PtHfSi (space group F4̄3m, No. 216) (-1.5% (111) biaxial strain) was studied in GW (G0W0@PBE), where its theoretical smallest valence-to-conduction band gap at the same k-point equals 2.636 eV.

cubic dirubidium sulfide (+0.8% (001) biaxial strain) was studied in PBE0@PBE, where its theoretical smallest valence-to-conduction band gap at the same k-point equals 4.144 eV.